a-InGaZnO4 cooled at a rate of 3 × 10¹² K/s, Zn atom (bonded to 4 O; 2.90 Å from the defect) at an O vacancy (charge 0; the missing O was bonded to 3 In; nearest metals In at 1.9 Å, In at 2.0 Å, In at 2.1 Å, Zn at 2.9 Å and Ga at 3.4 Å) by r²SCAN (remark: such values missed their lab check; a learned potential made the glass) -> electric quadrupole interaction constant C_Q(⁶⁷Zn) 18.2 MHz, η_Q 0.62